Simulation summary

CsThS2F (P2_1/m), (010) surface plane, 4.2 Å thick / r2SCAN / surface energy 0.52 J/m²
GeO2 (Pna2_1), (100) surface plane, 5.2 Å thick / SevenNet-l3i5+D3(BJ) (machine-learned potential) / surface energy 0.73 J/m²
Nb11W (Immm), (001) surface plane, 9.8 Å thick / HSE06 (remark: doubtful: it includes the strain energy of another functional's geometry) / surface energy 2.42 J/m²
LiCl (P63/mmc), (11-20) surface, 10.6 Å film / HSE12s (remark: doubtful: it includes the strain energy of another functional's geometry) / surface energy 0.15 J/m²
Ag2O3 (Fdd2), (110) surface plane, 8.1 Å thick / PET-MAD-S 1.6 (machine-learned potential) / surface energy 0.82 J/m²
HfZr4C4N (I4/mmm), (001) surface plane, 11.6 Å thick / MACE-MPA-0 (machine-learned potential) / surface energy 2.21 J/m²
YbAuSb (P6_3mc), (10-10) surface plane, 16.1 Å thick / PBEsol / surface energy 1.03 J/m²
CsLaTe2 (R3m), (11-20) surface plane, 4.7 Å thick / SG4 (remark: doubtful: it includes the strain energy of another functional's geometry) / surface energy 0.31 J/m²
V3Cu (Cmmm), (100) surface plane, 9.2 Å thick / r2SCAN / surface energy 2.63 J/m²
IrPTe (P213), (001) surface, 9.0 Å film / HSE06 / surface energy 1.28 J/m²
In2Se5 (I4/m), (100) surface plane, 7.3 Å thick / PBEsol / surface energy 0.22 J/m²
NaTlO2 (I4_1/amd), (101) surface plane, 12.8 Å thick / r2SCAN+rVV10 / surface energy 0.77 J/m²
Mg3In2Ga (Cmmm), (010) surface, 6.8 Å film / LDA (remark: doubtful: it includes the strain energy of another functional's geometry) / surface energy 0.74 J/m²
Ba2CdP2 (Cmc2_1), (100) surface plane, 6.7 Å thick / PBEsol / surface energy 0.88 J/m²
NiTaO4 (I4_1md), (110) surface plane, 7.0 Å thick / PET-OMat-S (machine-learned potential) / surface energy 0.78 J/m²
Au2GaSb (I-42d), (110) surface plane, 11.2 Å thick / HISS (remark: doubtful: it includes the strain energy of another functional's geometry) / surface energy 0.46 J/m²
Mg8SiSn3 (Pm-3m), (111) surface plane, 3.8 Å thick / r2SCAN+D3(BJ)-ATM+SOC / surface energy 0.69 J/m²
PaO2 (Fm-3m), (111) surface plane, 12.5 Å thick / HSE06 (remark: doubtful: it includes the strain energy of another functional's geometry) / surface energy 1.05 J/m²
Cs2AgNbS4 (Fddd), (010) surface, 14.1 Å film / HSE06 / surface energy 0.18 J/m²
CsVO3 (Pbcm), (010) surface plane, 12.1 Å thick / PBEsol / surface energy 0.16 J/m²
RuIrCu (P4/nmm), (101) surface, 10.4 Å film / PBEsol / surface energy 2.87 J/m²
YbCuSb (P6_3mc), (11-20) surface plane, 4.5 Å thick / r2SCAN (remark: doubtful: it includes the strain energy of another functional's geometry) / surface energy 0.87 J/m²
ZnInSn (F-43m), (110) surface, 18.6 Å film / r2SCAN+rVV10 / surface energy 0.62 J/m²
HfZr5N5 (C2/m), (100) surface plane, 9.6 Å thick / r2SCAN+SOC / surface energy 2.88 J/m²